First-principles data

Within r2SCAN+rVV10, a shorted capacitor of polar (Pca21) ZrO2 (111) between Si-ended NiSi2(111) electrodes (6 cation planes thick, fluorite-type NiSi2 strained to fit the film, abrupt single-domain model, polarization counted from cubic fluorite, at the interface that the polarization points toward) (remark: not checked against measurements; the electrode is strained by up to 5.6%) is found to have a distance from the film's outermost cations to the electrode's first plane of 2.47 Å, a buckling of the electrode's first plane of 0.09 Å, a Bader charge of the nearer half of the electrode of 0.58 e/nm², a mean Bader charge of the film's outermost O of -1.42 e and a greatest height of the film's O beyond its outermost cations of 0.98 Å.
Within r2SCAN+rVV10, a wurtzite AlN(0001) film sandwiched between two V(110) electrodes under short-circuit boundary conditions (8 cation planes thick, bcc V strained to fit the film, abrupt single-domain model, at the interface that the polarization points away from) (remark: not checked against measurements) is found to have a distance from the film's outermost cations to the electrode's first plane of 2.50 Å, a buckling of the electrode's first plane of 0.27 Å, a Bader charge of the nearer half of the electrode of 5.69 e/nm², a mean Bader charge of the film's outermost N of -2.26 e and a greatest height of the film's N beyond its outermost cations of 0.74 Å.